Calculated properties

| compound | space group | case | functional | remark | isotropic ²⁹Si hyperfine coupling a [MHz] | axial ²⁹Si hyperfine coupling b (A∥ = a + 2b) [MHz] |
|---|---|---|---|---|---|---|
| diamond cubic Si | Fd-3m | interstitial Fe, charge +1, spin 3/2, about C3v symmetry, nucleus: Si with 4 Si at 2.33 to 2.35 Å, 4.8 Å from the atom with the most spin | r2SCAN on HSE06 geometries | the isotropic part lacks core polarization | -6.33 | -1.84 |